DFT results

* La₃CuSiSe₇ in #173, electron carriers: HSE06 + SOC Seebeck coefficient at 600 K and a carrier concentration of 1e+18 cm⁻³ -581 μV/K, Seebeck coefficient at 600 K and a carrier concentration of 1e+19 cm⁻³ -383 μV/K, Seebeck coefficient at 600 K and a carrier concentration of 1e+20 cm⁻³ -191 μV/K, Seebeck coefficient at 600 K and a carrier concentration of 1e+21 cm⁻³ -26 μV/K
* TcH3C2O2Cl2 in P-1: r2SCAN+rVV10 convex hull distance ΔE_hull 75 meV/atom, cohesive energy (E_coh) 4.55 eV/atom, volumetric mass density 2.83 g/cc
* ordered Bi₂Te₁.₅Se₁.₅ in #8: HSE06 + SOC intrinsic S at 300 K -27 μV/K, intrinsic S at 600 K -22 μV/K, intrinsic S at 900 K -28 μV/K
* ordered Sr₀.₇₅Ca₀.₂₅SnO₃ in #6: DFT (r2SCAN) elastic stiffness C44 96.4 GPa, elastic stiffness C55 85.4 GPa, elastic stiffness C66 86.5 GPa, elastic stiffness C15 2.0 GPa, elastic stiffness C25 2.2 GPa, elastic stiffness C35 2.4 GPa
* SrPdAs in #194: DFT (r2SCAN) frequency of the highest phonon mode 222 cm⁻¹, average phonon wavenumber 119 cm⁻¹, TD derived from the average phonon frequency 229 K, largest phonon band gap 52 cm⁻¹, zero-point vibrational energy 22.2 meV/atom, cv at 298 K 0.269 kJ/(kg K)
* Ir₃Si in #140: DFT (r2SCAN) phonon free energy at 50 K 34 meV/atom, phonon free energy at 100 K 31 meV/atom, phonon free energy at 200 K 13 meV/atom, phonon free energy at 298 K -15 meV/atom, phonon free energy at 600 K -143 meV/atom, phonon free energy at 1000 K -372 meV/atom
* YBiSe₃ in #11, at 300 K: r2SCAN+rVV10 a-axis lattice thermal conductivity of a single 100 nm grain 0.77 W m-1 K-1, b-axis κph within one 100 nm crystallite 1.9 W m-1 K-1, c-axis lattice thermal conductivity of a single 100 nm grain 0.72 W m-1 K-1
* CH₄LiN₃ in #14: r2SCAN+rVV10 frequency of the highest phonon mode 3472 cm⁻¹, highest LO phonon frequency at Γ 3472 cm⁻¹, average phonon wavenumber 1130 cm⁻¹, TD derived from the average phonon frequency 2167 K, largest phonon band gap 1450 cm⁻¹, zero-point vibrational energy 210.1 meV/atom